First-principles data

According to DFT (r2SCAN), Au4 La1 Mg1 Y2 [R-3m] has a PDOS(E<sub>F</sub>) of lanthanum 5d orbitals per eV per atom of La of 1.00, a PDOS(E<sub>F</sub>) of lanthanum 4f orbitals per eV per atom of La of 0.13, a PDOS(E<sub>F</sub>) of yttrium 4d orbitals per eV per atom of Y of 1.00 and a PDOS(E<sub>F</sub>) of gold 5d orbitals per eV per atom of Au of 0.078.
According to r²SCAN+rVV10, Na3 Pu1 Te6 Ti2 [C2/m] has a PDOS(E<sub>F</sub>) of plutonium 6d orbitals per eV per atom of Pu of 0.016, a PDOS(E<sub>F</sub>) of plutonium 5f orbitals per eV per atom of Pu of 0.29, a PDOS(E<sub>F</sub>) of titanium 3d orbitals per eV per atom of Ti of 0.11, a PDOS(E<sub>F</sub>) of tellurium 5s orbitals per eV per atom of Te of 0.00 and a PDOS(E<sub>F</sub>) of tellurium 5p orbitals per eV per atom of Te of 0.015.
According to DFT (r2SCAN), YGa4Al [Pmma] has a PDOS(E<sub>F</sub>) of yttrium 4d orbitals per eV per atom of Y of 0.45, a PDOS(E<sub>F</sub>) of gallium 4s orbitals per eV per atom of Ga of 0.072, a PDOS(E<sub>F</sub>) of gallium 4p orbitals per eV per atom of Ga of 0.22 and a PDOS(E<sub>F</sub>) of aluminum 3p orbitals per eV per atom of Al of 0.16.
At the DFT (r2SCAN) level, Co5Ni3 [Cmmm] shows a PDOS(E<sub>F</sub>) of cobalt 3d orbitals per eV per atom of Co of 0.88 and a PDOS(E<sub>F</sub>) of nickel 3d orbitals per eV per atom of Ni of 0.55.
According to DFT (r2SCAN), Ge1 Ni7 Si2 [I4/mmm] has a PDOS(E<sub>F</sub>) of nickel 3d orbitals per eV per atom of Ni of 0.40, a PDOS(E<sub>F</sub>) of germanium 4s orbitals per eV per atom of Ge of 0.026, a PDOS(E<sub>F</sub>) of germanium 4p orbitals per eV per atom of Ge of 0.28 and a PDOS(E<sub>F</sub>) of silicon 3p orbitals per eV per atom of Si of 0.26.
At the DFT (r2SCAN) level, ZrPd6Au2 [P42/mnm] shows a PDOS(E<sub>F</sub>) of zirconium 4d orbitals per eV per atom of Zr of 0.41, a PDOS(E<sub>F</sub>) of palladium 4d orbitals per eV per atom of Pd of 0.30 and a PDOS(E<sub>F</sub>) of gold 5d orbitals per eV per atom of Au of 0.10.
According to r²SCAN+rVV10, Fe1 Te3 V1 [P2<sub>1</sub>/m] has a PDOS(E<sub>F</sub>) of iron 3d orbitals per eV per atom of Fe of 0.20, a PDOS(E<sub>F</sub>) of vanadium 3d orbitals per eV per atom of V of 0.33, a PDOS(E<sub>F</sub>) of tellurium 5s orbitals per eV per atom of Te of 0.001 and a PDOS(E<sub>F</sub>) of tellurium 5p orbitals per eV per atom of Te of 0.11.
According to DFT (r2SCAN), Cu1 Hf2 [C2/m] has a PDOS(E<sub>F</sub>) of hafnium 5d orbitals per eV per atom of Hf of 0.91 and a PDOS(E<sub>F</sub>) of copper 3d orbitals per eV per atom of Cu of 0.097.
According to DFT (r2SCAN), Al1 Mg2 Ni3 [P6<sub>3</sub>/mmc] has a PDOS(E<sub>F</sub>) of nickel 3d orbitals per eV per atom of Ni of 0.47 and a PDOS(E<sub>F</sub>) of aluminum 3p orbitals per eV per atom of Al of 0.34.
According to DFT (r2SCAN), Ni2 Sc3 Si3 [Cmcm] has a PDOS(E<sub>F</sub>) of scandium 3d orbitals per eV per atom of Sc of 0.42, a PDOS(E<sub>F</sub>) of nickel 3d orbitals per eV per atom of Ni of 0.28 and a PDOS(E<sub>F</sub>) of silicon 3p orbitals per eV per atom of Si of 0.16.
At the DFT (r2SCAN) level, Sc1 Se4 Y3 [Cmmm] shows a PDOS(E<sub>F</sub>) of yttrium 4d orbitals per eV per atom of Y of 0.75, a PDOS(E<sub>F</sub>) of scandium 3d orbitals per eV per atom of Sc of 1.28 and a PDOS(E<sub>F</sub>) of selenium 4p orbitals per eV per atom of Se of 0.075.
At the DFT (r2SCAN) level, Co16 Nb6 Si7 [Fm-3m] shows a PDOS(E<sub>F</sub>) of niobium 4d orbitals per eV per atom of Nb of 0.72, a PDOS(E<sub>F</sub>) of cobalt 3d orbitals per eV per atom of Co of 0.68 and a PDOS(E<sub>F</sub>) of silicon 3p orbitals per eV per atom of Si of 0.18.
According to r²SCAN+rVV10, Ba5 I4 Tl1 [I4/m] has a PDOS(E<sub>F</sub>) of thallium 6s orbitals per eV per atom of Tl of 0.002, a PDOS(E<sub>F</sub>) of thallium 6p orbitals per eV per atom of Tl of 0.37, a PDOS(E<sub>F</sub>) of barium 5d orbitals per eV per atom of Ba of 0.51 and a PDOS(E<sub>F</sub>) of iodine 5p orbitals per eV per atom of I of 0.029.
At the DFT (r2SCAN) level, Y2Ni7 [R-3m] shows a PDOS(E<sub>F</sub>) of yttrium 4d orbitals per eV per atom of Y of 0.38 and a PDOS(E<sub>F</sub>) of nickel 3d orbitals per eV per atom of Ni of 0.73.
According to DFT (r2SCAN), Fe3 Rh4 Sn1 [P4/mmm] has a PDOS(E<sub>F</sub>) of iron 3d orbitals per eV per atom of Fe of 0.40, a PDOS(E<sub>F</sub>) of rhodium 4d orbitals per eV per atom of Rh of 0.28, a PDOS(E<sub>F</sub>) of tin 5s orbitals per eV per atom of Sn of 0.013 and a PDOS(E<sub>F</sub>) of tin 5p orbitals per eV per atom of Sn of 0.12.
At the DFT (r2SCAN) level, C3 Sc4 Sn3 Zr2 [C2/c] shows a PDOS(E<sub>F</sub>) of scandium 3d orbitals per eV per atom of Sc of 0.43, a PDOS(E<sub>F</sub>) of zirconium 4d orbitals per eV per atom of Zr of 0.51, a PDOS(E<sub>F</sub>) of tin 5s orbitals per eV per atom of Sn of 0.021, a PDOS(E<sub>F</sub>) of tin 5p orbitals per eV per atom of Sn of 0.18 and a PDOS(E<sub>F</sub>) of carbon 2p orbitals per eV per atom of C of 0.037.
At the DFT (r2SCAN) level, Ge1 Pt1 Zr2 [P2<sub>1</sub>/m] shows a PDOS(E<sub>F</sub>) of zirconium 4d orbitals per eV per atom of Zr of 0.93, a PDOS(E<sub>F</sub>) of platinum 5d orbitals per eV per atom of Pt of 0.23, a PDOS(E<sub>F</sub>) of germanium 4s orbitals per eV per atom of Ge of 0.016 and a PDOS(E<sub>F</sub>) of germanium 4p orbitals per eV per atom of Ge of 0.24.
At the r²SCAN+rVV10 level, Cs2PbAs2S6 [P-3m1] shows a PDOS(E<sub>F</sub>) of lead 6s orbitals per eV per atom of Pb of 0.008, a PDOS(E<sub>F</sub>) of lead 6p orbitals per eV per atom of Pb of 0.00, a PDOS(E<sub>F</sub>) of arsenic 4s orbitals per eV per atom of As of 0.001, a PDOS(E<sub>F</sub>) of arsenic 4p orbitals per eV per atom of As of 0.00 and a PDOS(E<sub>F</sub>) of sulfur 3p orbitals per eV per atom of S of 0.053.
According to DFT (r2SCAN), cubic barium metaplumbate has a PDOS(E<sub>F</sub>) of barium 5d orbitals per eV per atom of Ba of 0.001, a PDOS(E<sub>F</sub>) of lead 6s orbitals per eV per atom of Pb of 0.009, a PDOS(E<sub>F</sub>) of lead 6p orbitals per eV per atom of Pb of 0.002 and a PDOS(E<sub>F</sub>) of oxygen 2p orbitals per eV per atom of O of 0.15.
According to DFT (r2SCAN), Co1 Mo2 Pt8 [C2/m] has a PDOS(E<sub>F</sub>) of molybdenum 4d orbitals per eV per atom of Mo of 1.15, a PDOS(E<sub>F</sub>) of cobalt 3d orbitals per eV per atom of Co of 0.69 and a PDOS(E<sub>F</sub>) of platinum 5d orbitals per eV per atom of Pt of 0.68.
According to DFT (r2SCAN), Al1 C1 Ta2 [R3m] has a PDOS(E<sub>F</sub>) of tantalum 5d orbitals per eV per atom of Ta of 0.52, a PDOS(E<sub>F</sub>) of aluminum 3p orbitals per eV per atom of Al of 0.080 and a PDOS(E<sub>F</sub>) of carbon 2p orbitals per eV per atom of C of 0.069.
At the DFT (r2SCAN) level, In1 La2 Mg16 [R3m] shows a PDOS(E<sub>F</sub>) of lanthanum 5d orbitals per eV per atom of La of 0.86, a PDOS(E<sub>F</sub>) of lanthanum 4f orbitals per eV per atom of La of 0.082, a PDOS(E<sub>F</sub>) of indium 5s orbitals per eV per atom of In of 0.020 and a PDOS(E<sub>F</sub>) of indium 5p orbitals per eV per atom of In of 0.28.
According to DFT (r2SCAN), Au2 La8 Zn1 [C2/m] has a PDOS(E<sub>F</sub>) of lanthanum 5d orbitals per eV per atom of La of 1.01, a PDOS(E<sub>F</sub>) of lanthanum 4f orbitals per eV per atom of La of 0.13, a PDOS(E<sub>F</sub>) of gold 5d orbitals per eV per atom of Au of 0.075 and a PDOS(E<sub>F</sub>) of zinc 3d orbitals per eV per atom of Zn of 0.018.
At the DFT (r2SCAN) level, Ga5 Rh6 Ta1 [Cmmm] shows a PDOS(E<sub>F</sub>) of tantalum 5d orbitals per eV per atom of Ta of 0.41, a PDOS(E<sub>F</sub>) of rhodium 4d orbitals per eV per atom of Rh of 0.35, a PDOS(E<sub>F</sub>) of gallium 4s orbitals per eV per atom of Ga of 0.029 and a PDOS(E<sub>F</sub>) of gallium 4p orbitals per eV per atom of Ga of 0.15.